Simulation summary

Task: estimate the ωB97M-V/SMD//B3LYP-D4 result for H3O⁺-mediated hydrolytic rupture of the Zr–N bond of the oxidized zirconium nitride surface model Zr(OH)3-NH2 in aqueous acid (3 additional explicit water molecules, 1 M etchant, hydrolysis) (remark: this method missed its lab check; the metal has fewer neighbors than in many solids, so may react far more easily than its film; the metal may hold too few waters; ωB97M-V's barriers on metals are below measured ones).
Answer: Gibbs energy barrier at 25 °C (largest rise from the reactants or any minimum reached first) 54.3 kJ/mol and log10 of the Eyring rate per bond in s⁻¹ (25 °C, 1 mol/L of etchant) 3.3